Simulation summary

Calculations on Sn on Ga's site with added H near the interface of amorphous SiO2 on amorphous InGaZnO4 (0.2 Å into the amorphous InGaZnO4 from interface 1) with DFT-r2SCAN (remark: one site in one model; one charge is only metastable; the glass itself may hold the carrier; the same calculation in HSE06 missed its lab check) yield a +2/0 CTL referenced to the VBM of amorphous InGaZnO₄ of 2.30 eV.